Simulation summary

LDA run on Mg₇TiH₁₆ [Fm-3m] (remark: doubtful: the run may have ended in a false, metastable or unconverged electronic or spin state) finished: density of states within about 0.4 eV of the Fermi level = 0.192 states/eV per atom, largest spin moment on one atom = 0.000 μB
HSE06 run on TaNb₂WC₃ [R3m], neutral Ta monovacancy, 28-atom supercell finished: density of states within about 0.4 eV of the Fermi level = 0.324 states/eV per atom